{"compound": "orthorhombic ordered Ga0.5Al0.5As0.5Sb0.5", "space_group": "Pmc2_1", "method": "SG4", "bulk modulus [GPa]": 61}
{"compound": "monoclinic Li3PSSe3", "space_group": "Cm", "method": "HSE06 hybrid DFT", "energy of formation [eV per atom]": -0.91}
{"compound": "trigonal W3S2Se4", "space_group": "P3m1", "system": "+1.5% [11-20] uniaxial strain", "method": "HSE06+D3", "lattice constant a [Å]": 3.228, "lattice constant c [Å]": 19.94, "density [g/cm³]": 8.522, "mean distance to the nearest neighbour [Å]": 2.470, "shortest distance from W to its first shell of neighbours [Å]": 2.405, "longest distance from W to its first shell of neighbours [Å]": 2.514}
{"compound": "IrPtCuAl3", "space_group": "Cmmm", "method": "DFT (PBEsol)", "volume [Å³ per atom]": 13.6}
{"compound": "MgGeIn2O5", "space_group": "P3m1", "system": "on the lattice of CdGeIn2O5", "method": "r2SCAN meta-GGA", "calculated smallest direct gap [eV]": 1.532}
{"compound": "MgHg3Se3Te", "space_group": "P3m1", "method": "DFT (PBEsol)", "remark": "doubtful: it includes the strain energy of another functional's geometry", "energy of formation [eV per atom]": -0.46}
{"compound": "Mn5FeC2", "space_group": "Pmn21", "system": "at 6 GPa", "method": "r2SCAN meta-GGA", "lattice constant a [Å]": 6.537, "lattice constant b [Å]": 4.887, "lattice constant c [Å]": 4.378, "density [g/cm³]": 8.419, "mean distance to the nearest neighbour [Å]": 1.949, "shortest distance from C to its first shell of neighbours [Å]": 1.925}
{"compound": "Y2SO6", "space_group": "I-42m", "method": "r2SCAN meta-GGA", "mean electron mass [electron masses]": 1.22}
{"compound": "trigonal NiPdRb2H6", "space_group": "P-3m1", "method": "DFT (PBEsol)", "shear modulus (Hill average) [GPa]": 13.90, "Young's modulus (Hill average) [GPa]": 35.76, "elastic constant C11 [GPa]": 37.40, "elastic constant C12 [GPa]": 14.13, "elastic constant C13 [GPa]": 5.35, "elastic constant C33 [GPa]": 165.4}
{"compound": "Cd2Mg6S5Te3", "space_group": "P3m1", "method": "r2SCAN+rVV10", "hole mass (harmonic mean over directions) [m_e]": 0.378}
{"compound": "rhombohedral Al7P2As3Bi2", "space_group": "R3m", "system": "under biaxial strain of +0.8% in the (0001) plane", "method": "r2SCAN meta-GGA", "strain normal to the (0001) plane [%]": -0.390}
{"compound": "monoclinic La6Ca3BC2Ge3", "space_group": "C2/m", "method": "MS1", "remark": "doubtful: it includes the strain energy of another functional's geometry", "energy of formation [eV per atom]": -0.28}
{"compound": "tetragonal CuLiSO4", "space_group": "I-4", "method": "MACE-MPA-0 (machine-learned potential)", "shear modulus (Hill average) [GPa]": 10.89, "Young's modulus (Hill average) [GPa]": 30.28, "elastic constant C11 [GPa]": 53.57, "elastic constant C12 [GPa]": 33.88, "elastic constant C13 [GPa]": 46.69, "elastic constant C33 [GPa]": 71.76}
{"compound": "monoclinic C13H10N4O5", "space_group": "C2", "method": "HSE06+D3", "calculated smallest direct gap [eV]": 3.054}
{"compound": "monoclinic In3Pd4Co", "space_group": "P2/m", "method": "r2SCAN meta-GGA", "density of states within about 0.4 eV of the Fermi level [states/eV per atom]": 0.385, "largest spin moment on one atom [μB]": 1.958}
{"compound": "tetragonal ScSF", "space_group": "P4/nmm", "method": "DFT (PBEsol)", "shear modulus (Hill average) [GPa]": 67.44, "Young's modulus (Hill average) [GPa]": 172.2, "elastic constant C11 [GPa]": 205.6, "elastic constant C12 [GPa]": 97.34, "elastic constant C13 [GPa]": 80.24}